Formula, Case, Theory, Remark, net growth per cycle (GPC) of Rh at 300 °C [atoms/nm²], net growth per cycle (GPC) of Rh at 400 °C [atoms/nm²]
thermal atomic layer deposition of Rh on Rh(111) using [RhCl(PF3)2]2 and Si2H6, "doses: 10 Pa for 2 s then 100 Pa for 10 s, with 5 s purges", a mean-field microkinetic model on rev-vdW-DF2 (worse than guessing on published processes), "this model missed its lab check; some by-products' volatility is assumed; by-products leave only because the model's crowding weakens their binding; unlimited, CVD-like growth from an endless supply of gas, with solid Rh2P favoured", 30, 47